Calculated properties

Compound; Symmetry; Theory; B_0 [GPa]; measured
Hf6ZrTiC2N6; Pm, monoclinic; PET-MAD-S 1.6 (machine-learned potential); 221; -
Ge2SnSiO8; Pmmm, orthorhombic; DFT-PBEsol; 232; -
Ga4AsP3; P-43m; PET-MAD-S 1.6 (machine-learned potential); 73; -
W3GeSi5; Fmm2, orthorhombic; PET-OMAD-S (machine-learned potential); 210; -
PtAuMg6; P-6m2, hexagonal; DFT-PBE; 66; -
Sr2ZrSnO6; Fm-3m, cubic; MACE-MPA-0 (machine-learned potential); 148; -
α-thorium; -; DFT-PBEsol; 62; bulk modulus 54 GPa (isothermal, piston-cylinder compression)
Sr5CaSnGeO2; Amm2, orthorhombic; SevenNet-0 (machine-learned potential); 44; -
InGa5P3Sb3; Pm; PET-OMat-S (machine-learned potential); 54; -
W2MoSi6; C222; DFT-PBE; 216; -
Li4Zn3CdP4; P-43m, cubic; DFT-PBE; 61; -
Rb4HCl3; P4/mmm, tetragonal; DFT-PBEsol; 16; -
Al4As3P; P-43m, cubic; PET-OMAD-S+D3(BJ) (machine-learned potential); 77; -
L10 NiPd; -; PET-OMat-S (machine-learned potential); 175; -
Fe5CuPd2N2; I4/mmm, tetragonal; SevenNet-l3i5 (machine-learned potential); 128; -
TaNbP2; P-6m2, hexagonal; DFT-PBE; 194; -